Calculated properties

perovskite-type SrTiO₃ co-doped on the Ti sublattice with 1 Al and 1 Ta per 4 formula units, stress-free P4/m structure, most stable ordering found, pseudocubic frame with a ≤ b ≤ c / DFT-LDA (remark: the same calculation in r2SCAN+rVV10 missed its lab check; omits the quantum motion that keeps real SrTiO3 non-polar) / a-axis soft-mode frequency: 132 cm-1 / soft-mode frequency along the b axis: 132 cm-1 / soft-mode frequency along the c axis: 109 cm-1 / Δε_soft/ε_ion along a: 0.14 / b-axis soft-mode contribution normalized to the b-axis ionic dielectric constant: 0.14 / fractional soft-mode contribution to ε_ion along c: 0.77
rutile polymorph of TiO₂, epitaxial (111) film, 25% of the misfit to RhO₂ accommodated elastically, space group C2/m, undistorted rutile axes with a ≤ b / r2SCAN+rVV10 (remark: this method missed its lab check; its symmetry isn't settled; r2SCAN+rVV10 missed a lab check of how strain shifts anatase's soft mode; undoped rutile TiO2 comes out much too soft) / a-axis soft-mode frequency: 103 cm-1 / soft-mode frequency along the b axis: 103 cm-1 / soft-mode frequency along the c axis: 80 cm-1 / Δε_soft/ε_ion along a: 0.60 / b-axis soft-mode contribution normalized to the b-axis ionic dielectric constant: 0.60 / fractional soft-mode contribution to ε_ion along c: 0.28
perovskite-type SrTiO₃ co-doped on the Ti sublattice with 1 Al and 1 Nb per 4 formula units, stress-free P4/m structure, most stable ordering found, pseudocubic frame with a ≤ b ≤ c / r2SCAN+rVV10 (remark: this method missed its lab check; omits the quantum motion that keeps real SrTiO3 non-polar) / a-axis soft-mode frequency: 97 cm-1 / soft-mode frequency along the b axis: 97 cm-1 / soft-mode frequency along the c axis: 89 cm-1 / Δε_soft/ε_ion along a: 0.58 / b-axis soft-mode contribution normalized to the b-axis ionic dielectric constant: 0.58 / fractional soft-mode contribution to ε_ion along c: 0.89
Sr₃Ti₂O₇ in the Ruddlesden-Popper structure, I4/mmm film, (001) orientation, biaxial strain of +0.5%, a ≤ b along the ideal Ruddlesden-Popper axes / r2SCAN+rVV10 (remark: this method missed its lab check; r2SCAN+rVV10 missed a lab check of how strain shifts anatase's soft mode) / a-axis soft-mode frequency: 86 cm-1 / soft-mode frequency along the b axis: 86 cm-1 / soft-mode frequency along the c axis: 199 cm-1 / Δε_soft/ε_ion along a: 0.41 / b-axis soft-mode contribution normalized to the b-axis ionic dielectric constant: 0.41 / fractional soft-mode contribution to ε_ion along c: 0.30
anatase TiO2 with 1 Y for Ti and 1 F for O in 8 formula units, lowest arrangement found, stress-free, space group P1, the ideal anatase cell's axes a ≤ b / DFT (PBEsol) (remark: the same calculation in r2SCAN+rVV10 missed its lab check; functionals give different space groups; the cell is polar, so this may be a frozen ferroelectric's response) / a-axis soft-mode frequency: 128 cm-1 / soft-mode frequency along the b axis: 28 cm-1 / soft-mode frequency along the c axis: 255 cm-1 / Δε_soft/ε_ion along a: 0.16 / b-axis soft-mode contribution normalized to the b-axis ionic dielectric constant: 0.66 / fractional soft-mode contribution to ε_ion along c: 0.11
perovskite compound LaAlO₃, (110) film, 0% epitaxial strain, R3̄c structure, pseudocubic cell with a ≤ b / r2SCAN+rVV10 (remark: this method missed its lab check; its symmetry isn't settled; r2SCAN+rVV10 missed a lab check of how strain shifts anatase's soft mode) / a-axis soft-mode frequency: 170 cm-1 / soft-mode frequency along the b axis: 170 cm-1 / soft-mode frequency along the c axis: 170 cm-1 / Δε_soft/ε_ion along a: 0.30 / b-axis soft-mode contribution normalized to the b-axis ionic dielectric constant: 0.30 / fractional soft-mode contribution to ε_ion along c: 0.28
rutile TiO2 with 4 F for O and 1 Ti vacancy in 16 formula units, lowest arrangement found, stress-free, space group P1, the ideal rutile cell's axes a ≤ b / r2SCAN+rVV10 (remark: this method missed its lab check; the cell is polar, so this may be a frozen ferroelectric's response; undoped rutile TiO2 comes out much too soft) / a-axis soft-mode frequency: 69 cm-1 / soft-mode frequency along the b axis: 69 cm-1 / soft-mode frequency along the c axis: 68 cm-1 / Δε_soft/ε_ion along a: 0.23 / b-axis soft-mode contribution normalized to the b-axis ionic dielectric constant: 0.32 / fractional soft-mode contribution to ε_ion along c: 0.40
TiO₂ in the rutile structure with Be on 1 of the Ti sites and F on 2 of the O sites in 8 formula units, lowest-energy arrangement identified, zero stress, space group Cm (No. 8), axes of the ideal rutile cell with a ≤ b / DFT (PBEsol) (remark: the same calculation in r2SCAN+rVV10 missed its lab check; the cell is polar, so this may be a frozen ferroelectric's response; undoped rutile TiO2 comes out much too soft) / a-axis soft-mode frequency: 83 cm-1 / soft-mode frequency along the b axis: 172 cm-1 / soft-mode frequency along the c axis: 92 cm-1 / Δε_soft/ε_ion along a: 0.16 / b-axis soft-mode contribution normalized to the b-axis ionic dielectric constant: 0.53 / fractional soft-mode contribution to ε_ion along c: 0.21
rutile TiO2 with 2 Er for Ti and 1 O vacancy in 8 formula units, lowest arrangement found, stress-free, space group Imm2, the ideal rutile cell's axes a ≤ b / DFT-LDA (remark: the same calculation in r2SCAN+rVV10 missed its lab check; undoped rutile TiO2 comes out much too soft) / a-axis soft-mode frequency: 248 cm-1 / soft-mode frequency along the b axis: 248 cm-1 / soft-mode frequency along the c axis: 126 cm-1 / Δε_soft/ε_ion along a: 0.32 / b-axis soft-mode contribution normalized to the b-axis ionic dielectric constant: 0.32 / fractional soft-mode contribution to ε_ion along c: 0.16
perovskite compound SrTiO₃, I4cm phase in a (001) film epitaxially constrained to the SrVO₃ lattice, pseudocubic setting with a ≤ b / DFT-LDA (remark: the same calculation in r2SCAN+rVV10 missed its lab check; the cell is polar, so this may be a frozen ferroelectric's response; r2SCAN+rVV10 missed a lab check of how strain shifts anatase's soft mode; omits the quantum motion that keeps real SrTiO3 non-polar) / a-axis soft-mode frequency: 151 cm-1 / soft-mode frequency along the b axis: 151 cm-1 / soft-mode frequency along the c axis: 150 cm-1 / Δε_soft/ε_ion along a: 0.29 / b-axis soft-mode contribution normalized to the b-axis ionic dielectric constant: 0.29 / fractional soft-mode contribution to ε_ion along c: 0.75
Ge-substituted perovskite CaTiO₃ (1 Ge on Ti sites per 8 formula units), space group P1̄, zero stress, pseudocubic axes with a ≤ b ≤ c / DFT-LDA (remark: the same calculation in r2SCAN+rVV10 missed its lab check) / a-axis soft-mode frequency: 105 cm-1 / soft-mode frequency along the b axis: 115 cm-1 / soft-mode frequency along the c axis: 107 cm-1 / Δε_soft/ε_ion along a: 0.17 / b-axis soft-mode contribution normalized to the b-axis ionic dielectric constant: 0.20 / fractional soft-mode contribution to ε_ion along c: 0.12
periodic stack of TiO₂ and HfO₂ (110) layers sharing one rutile lattice, 2 + 1 cation planes per period, relaxed to zero stress, P1̄, axes of the ideal rutile cell chosen so that a ≤ b / DFT-LDA (remark: the same calculation in r2SCAN+rVV10 missed its lab check; the rutile cell can't hold a distortion that may lower it; undoped rutile TiO2 comes out much too soft) / a-axis soft-mode frequency: 154 cm-1 / soft-mode frequency along the b axis: 154 cm-1 / soft-mode frequency along the c axis: 58 cm-1 / Δε_soft/ε_ion along a: 0.47 / b-axis soft-mode contribution normalized to the b-axis ionic dielectric constant: 0.52 / fractional soft-mode contribution to ε_ion along c: 0.25
Ruddlesden-Popper Ba3Ti2O7, (001) film at -2% biaxial strain, space group I4/mmm, the ideal Ruddlesden-Popper cell's axes a ≤ b / DFT (PBEsol) (remark: the same calculation in r2SCAN+rVV10 missed its lab check; r2SCAN+rVV10 missed a lab check of how strain shifts anatase's soft mode) / a-axis soft-mode frequency: 98 cm-1 / soft-mode frequency along the b axis: 98 cm-1 / soft-mode frequency along the c axis: 136 cm-1 / Δε_soft/ε_ion along a: 0.17 / b-axis soft-mode contribution normalized to the b-axis ionic dielectric constant: 0.17 / fractional soft-mode contribution to ε_ion along c: 0.21
rs-MgO (16-f.u. supercell, 4 Mg replaced with Be), one quasi-random cell, (001) film clamped to the lattice of VN, space group P1, pseudocubic axes a ≤ b / r2SCAN+rVV10 (remark: this method missed its lab check; r2SCAN+rVV10 missed a lab check of how strain shifts anatase's soft mode) / a-axis soft-mode frequency: 403 cm-1 / soft-mode frequency along the b axis: 397 cm-1 / soft-mode frequency along the c axis: 446 cm-1 / Δε_soft/ε_ion along a: 0.10 / b-axis soft-mode contribution normalized to the b-axis ionic dielectric constant: 0.10 / fractional soft-mode contribution to ε_ion along c: 0.10
anatase TiO₂:W,N (1 W replacing Ti, 2 N replacing O, 8-formula-unit cell), lowest in energy of the configurations sampled, Cm structure relaxed to zero stress, undistorted anatase axes a ≤ b / DFT-LDA (remark: the same calculation in r2SCAN+rVV10 missed its lab check) / a-axis soft-mode frequency: 258 cm-1 / soft-mode frequency along the b axis: 201 cm-1 / soft-mode frequency along the c axis: 311 cm-1 / Δε_soft/ε_ion along a: 0.59 / b-axis soft-mode contribution normalized to the b-axis ionic dielectric constant: 0.12 / fractional soft-mode contribution to ε_ion along c: 0.34
perovskite CaTiO3 with 1 Nb for Ti and 1 N for O in 8 formula units, lowest arrangement found, stress-free, space group P1, pseudocubic axes a ≤ b ≤ c / DFT (PBEsol) (remark: the same calculation in r2SCAN+rVV10 missed its lab check; functionals disagree on how polar it is; the cell is polar, so this may be a frozen ferroelectric's response) / a-axis soft-mode frequency: 73 cm-1 / soft-mode frequency along the b axis: 97 cm-1 / soft-mode frequency along the c axis: 121 cm-1 / Δε_soft/ε_ion along a: 0.52 / b-axis soft-mode contribution normalized to the b-axis ionic dielectric constant: 0.45 / fractional soft-mode contribution to ε_ion along c: 0.22
rutile TiO2 with 1 Al for Ti and 1 interstitial H in 8 formula units, lowest arrangement found, (110) film clamped to the lattice of MoO2, space group P1, the ideal rutile cell's axes a ≤ b / DFT-LDA (remark: the same calculation in r2SCAN+rVV10 missed its lab check; r2SCAN+rVV10 missed a lab check of how strain shifts anatase's soft mode; undoped rutile TiO2 comes out much too soft) / a-axis soft-mode frequency: 156 cm-1 / soft-mode frequency along the b axis: 179 cm-1 / soft-mode frequency along the c axis: 126 cm-1 / Δε_soft/ε_ion along a: 0.11 / b-axis soft-mode contribution normalized to the b-axis ionic dielectric constant: 0.22 / fractional soft-mode contribution to ε_ion along c: 0.20
anatase TiO₂ supercell of 16 formula units containing 1 substitutional Be (Ti site) and 1 interstitial Be, minimum-energy configuration among those examined, symmetry P1, at zero applied stress, ideal anatase axes ordered a ≤ b / r2SCAN+rVV10 (remark: this method missed its lab check; the cell is polar, so this may be a frozen ferroelectric's response) / a-axis soft-mode frequency: 256 cm-1 / soft-mode frequency along the b axis: 237 cm-1 / soft-mode frequency along the c axis: 338 cm-1 / Δε_soft/ε_ion along a: 0.13 / b-axis soft-mode contribution normalized to the b-axis ionic dielectric constant: 0.18 / fractional soft-mode contribution to ε_ion along c: 0.13
rock-salt MgO with 1 Be for Mg in 16 formula units, (001) film at -1% biaxial strain, space group Cm, pseudocubic axes a ≤ b / DFT (PBEsol) (remark: the same calculation in r2SCAN+rVV10 missed its lab check; r2SCAN+rVV10 missed a lab check of how strain shifts anatase's soft mode) / a-axis soft-mode frequency: 398 cm-1 / soft-mode frequency along the b axis: 398 cm-1 / soft-mode frequency along the c axis: 346 cm-1 / Δε_soft/ε_ion along a: 0.10 / b-axis soft-mode contribution normalized to the b-axis ionic dielectric constant: 0.10 / fractional soft-mode contribution to ε_ion along c: 0.25
perovskite compound CaTiO₃, P21/m phase in a (001) film epitaxially constrained to the LaNiO₃ lattice, pseudocubic setting with a ≤ b / DFT-LDA (remark: the same calculation in r2SCAN+rVV10 missed its lab check; r2SCAN+rVV10 missed a lab check of how strain shifts anatase's soft mode) / a-axis soft-mode frequency: 126 cm-1 / soft-mode frequency along the b axis: 99 cm-1 / soft-mode frequency along the c axis: 100 cm-1 / Δε_soft/ε_ion along a: 0.79 / b-axis soft-mode contribution normalized to the b-axis ionic dielectric constant: 0.35 / fractional soft-mode contribution to ε_ion along c: 0.90
rutile TiO2 with 2 In for Ti and 1 O vacancy in 8 formula units, lowest arrangement found, stress-free, space group Imm2, the ideal rutile cell's axes a ≤ b / DFT-LDA (remark: the same calculation in r2SCAN+rVV10 missed its lab check; undoped rutile TiO2 comes out much too soft) / a-axis soft-mode frequency: 219 cm-1 / soft-mode frequency along the b axis: 219 cm-1 / soft-mode frequency along the c axis: 257 cm-1 / Δε_soft/ε_ion along a: 0.28 / b-axis soft-mode contribution normalized to the b-axis ionic dielectric constant: 0.28 / fractional soft-mode contribution to ε_ion along c: 0.20
perovskite compound NaTaO₃, (001) film at +3% biaxial strain, space group Cc, pseudocubic axes a ≤ b / DFT (PBEsol) (remark: the same calculation in r2SCAN+rVV10 missed its lab check; the cell is polar, so this may be a frozen ferroelectric's response; r2SCAN+rVV10 missed a lab check of how strain shifts anatase's soft mode; the soft mode is very sensitive to the pseudopotentials) / a-axis soft-mode frequency: 61 cm-1 / soft-mode frequency along the b axis: 61 cm-1 / soft-mode frequency along the c axis: 45 cm-1 / Δε_soft/ε_ion along a: 0.41 / b-axis soft-mode contribution normalized to the b-axis ionic dielectric constant: 0.42 / fractional soft-mode contribution to ε_ion along c: 0.30
perovskite LaGaO3, stress-free, space group Pnma, pseudocubic axes a ≤ b ≤ c / r2SCAN+rVV10 (remark: this method missed its lab check) / a-axis soft-mode frequency: 162 cm-1 / soft-mode frequency along the b axis: 152 cm-1 / soft-mode frequency along the c axis: 152 cm-1 / Δε_soft/ε_ion along a: 0.41 / b-axis soft-mode contribution normalized to the b-axis ionic dielectric constant: 0.31 / fractional soft-mode contribution to ε_ion along c: 0.31
rutile TiO2 with 1 Mg for Ti and 1 O vacancy in 8 formula units, lowest arrangement found, (110) film clamped to the lattice of IrO2, space group Cm, the ideal rutile cell's axes a ≤ b / r2SCAN+rVV10 (remark: this method missed its lab check; functionals disagree on whether it's polar; for one orientation of the dopants; the cell is polar, so this may be a frozen ferroelectric's response; r2SCAN+rVV10 missed a lab check of how strain shifts anatase's soft mode; undoped rutile TiO2 comes out much too soft) / a-axis soft-mode frequency: 34 cm-1 / soft-mode frequency along the b axis: 34 cm-1 / soft-mode frequency along the c axis: 151 cm-1 / Δε_soft/ε_ion along a: 0.15 / b-axis soft-mode contribution normalized to the b-axis ionic dielectric constant: 0.15 / fractional soft-mode contribution to ε_ion along c: 0.56
a (110) superlattice of rock-salt MgO and BeO, 2 and 2 cation planes in turn, stress-free, space group P1, pseudocubic axes a ≤ b / DFT (PBEsol) (remark: the same calculation in r2SCAN+rVV10 missed its lab check; the rock-salt cell is probably only metastable) / a-axis soft-mode frequency: 200 cm-1 / soft-mode frequency along the b axis: 364 cm-1 / soft-mode frequency along the c axis: 256 cm-1 / Δε_soft/ε_ion along a: 0.16 / b-axis soft-mode contribution normalized to the b-axis ionic dielectric constant: 0.10 / fractional soft-mode contribution to ε_ion along c: 0.13
superlattice of alternating (001) layers of perovskite SrTiO₃ and SrSnO₃, 1/1 stacking of cation planes, fully relaxed cell, P1 symmetry, pseudocubic setting a ≤ b / DFT (PBEsol) (remark: the same calculation in r2SCAN+rVV10 missed its lab check; functionals disagree on how polar it is; the cell is polar, so this may be a frozen ferroelectric's response; its symmetry isn't settled; omits the quantum motion that keeps real SrTiO3 non-polar) / a-axis soft-mode frequency: 116 cm-1 / soft-mode frequency along the b axis: 86 cm-1 / soft-mode frequency along the c axis: 148 cm-1 / Δε_soft/ε_ion along a: 0.22 / b-axis soft-mode contribution normalized to the b-axis ionic dielectric constant: 0.27 / fractional soft-mode contribution to ε_ion along c: 0.16
rutile polymorph of TiO₂, (100) film at -3% biaxial strain, space group Pnnm, the ideal rutile cell's axes / r2SCAN+rVV10 (remark: this method missed its lab check; r2SCAN+rVV10 missed a lab check of how strain shifts anatase's soft mode; undoped rutile TiO2 comes out much too soft) / a-axis soft-mode frequency: 130 cm-1 / soft-mode frequency along the b axis: 163 cm-1 / soft-mode frequency along the c axis: 180 cm-1 / Δε_soft/ε_ion along a: 0.98 / b-axis soft-mode contribution normalized to the b-axis ionic dielectric constant: 0.96 / fractional soft-mode contribution to ε_ion along c: 1
Ba-substituted perovskite SrTiO₃ (3 Ba on Sr sites per 4 formula units), lowest arrangement found, (001) film clamped to the lattice of SrMoO3, space group Pm, pseudocubic axes a ≤ b / DFT-LDA (remark: the same calculation in r2SCAN+rVV10 missed its lab check; for one orientation of the dopants; the cell is polar, so this may be a frozen ferroelectric's response; r2SCAN+rVV10 missed a lab check of how strain shifts anatase's soft mode; omits the quantum motion that keeps real SrTiO3 non-polar) / a-axis soft-mode frequency: 93 cm-1 / soft-mode frequency along the b axis: 93 cm-1 / soft-mode frequency along the c axis: 126 cm-1 / Δε_soft/ε_ion along a: 0.26 / b-axis soft-mode contribution normalized to the b-axis ionic dielectric constant: 0.26 / fractional soft-mode contribution to ε_ion along c: 0.19
perovskite BaTiO3, (001) film clamped to the lattice of SrRuO3, space group P4mm, pseudocubic axes a ≤ b / r2SCAN+rVV10 (remark: this method missed its lab check; the cell is polar, so this may be a frozen ferroelectric's response; r2SCAN+rVV10 missed a lab check of how strain shifts anatase's soft mode) / a-axis soft-mode frequency: 127 cm-1 / soft-mode frequency along the b axis: 127 cm-1 / soft-mode frequency along the c axis: 175 cm-1 / Δε_soft/ε_ion along a: 0.97 / b-axis soft-mode contribution normalized to the b-axis ionic dielectric constant: 0.97 / fractional soft-mode contribution to ε_ion along c: 0.43
anatase TiO2 with 1 Ce for Ti in 8 formula units, stress-free, space group Cmm2, the ideal anatase cell's axes a ≤ b / r2SCAN+rVV10 (remark: this method missed its lab check; functionals give different space groups; the cell is polar, so this may be a frozen ferroelectric's response) / a-axis soft-mode frequency: 36 cm-1 / soft-mode frequency along the b axis: 33 cm-1 / soft-mode frequency along the c axis: 234 cm-1 / Δε_soft/ε_ion along a: 0.75 / b-axis soft-mode contribution normalized to the b-axis ionic dielectric constant: 0.19 / fractional soft-mode contribution to ε_ion along c: 0.12
anatase TiO2 with 1 Pb for Ti and 1 O vacancy in 16 formula units, lowest arrangement found, stress-free, space group Pm, the ideal anatase cell's axes a ≤ b / r2SCAN+rVV10 (remark: this method missed its lab check; the cell is polar, so this may be a frozen ferroelectric's response) / a-axis soft-mode frequency: 258 cm-1 / soft-mode frequency along the b axis: 41 cm-1 / soft-mode frequency along the c axis: 311 cm-1 / Δε_soft/ε_ion along a: 0.13 / b-axis soft-mode contribution normalized to the b-axis ionic dielectric constant: 0.30 / fractional soft-mode contribution to ε_ion along c: 0.10
rutile TiO2 with 1 Sc for Ti and 1 interstitial H in 16 formula units, lowest arrangement found, stress-free, space group P1, the ideal rutile cell's axes a ≤ b / r2SCAN+rVV10 (remark: this method missed its lab check; the rutile cell can't hold a distortion that may lower it; functionals disagree on how polar it is; the cell is polar, so this may be a frozen ferroelectric's response; undoped rutile TiO2 comes out much too soft) / a-axis soft-mode frequency: 64 cm-1 / soft-mode frequency along the b axis: 64 cm-1 / soft-mode frequency along the c axis: 54 cm-1 / Δε_soft/ε_ion along a: 0.14 / b-axis soft-mode contribution normalized to the b-axis ionic dielectric constant: 0.11 / fractional soft-mode contribution to ε_ion along c: 0.30